Simulation summary

[r²SCAN] Sr3MgSi2O8 (C2/c): heat of formation = -3.26 eV atom⁻¹; vs experimental value: Sr3MgSi2O8 (P21/c): formation enthalpy = -1058.9 kcal/mol, or -3.28 eV/atom (298 K)
[HSE] VGaO4 (Cmcm): heat of formation = -2.20 eV atom⁻¹
[r²SCAN+rVV10] ZnCdRb2H2Te2 (P2_1/m): heat of formation = -0.60 eV atom⁻¹
[r²SCAN] AlTiO3F (P42/m): heat of formation = -3.38 eV atom⁻¹
[r²SCAN] BaPd5 (Pnma): heat of formation = -0.28 eV atom⁻¹
[HSE] Sr16AcBi7Sc7PaO48 (P1): heat of formation = -2.58 eV atom⁻¹
[r²SCAN] VScO4 (P2/c): heat of formation = -3.08 eV atom⁻¹
[r²SCAN+rVV10] H2SiCO (Cmc2_1): heat of formation = -1.07 eV atom⁻¹
[r²SCAN] Ca2Ge3 (P2_1/m): heat of formation = -0.63 eV atom⁻¹
[r²SCAN] Pb2YSbO6 (P21/c): heat of formation = -2.06 eV atom⁻¹
[r²SCAN] Ta6CaO16 (Pm): heat of formation = -3.13 eV atom⁻¹
[r²SCAN] SnMgTlKO4 (R3c): heat of formation = -1.80 eV atom⁻¹
[r²SCANh] Bi2Ti5Sn17O48 (C2): heat of formation = -2.06 eV atom⁻¹
[r²SCAN+rVV10] Ta2SiTe4 (P2_1/c): heat of formation = -0.45 eV atom⁻¹
[r²SCAN+rVV10] Sr2CO4 (Pnma): heat of formation = -2.62 eV atom⁻¹
[r²SCAN+rVV10] AlSi12C12NH (P-3m1): heat of formation = -0.39 eV atom⁻¹